{"formula": "isolated Co adatom on Co(0001) carrying one O atom per four surface atoms", "xc": "RPBE", "remark": "the added element's arrangement is assumed", "distance to the nearest O atom (at the easiest hop's saddle) [Å]": 1.87, "height above the clean surface's outermost atom (at the easiest hop's saddle) [Å]": 0.59, "Bader charge (at the easiest hop's saddle) [e]": 0.45, "magnitude of its Hirshfeld spin moment (at the easiest hop's saddle) [μB]": 2.06}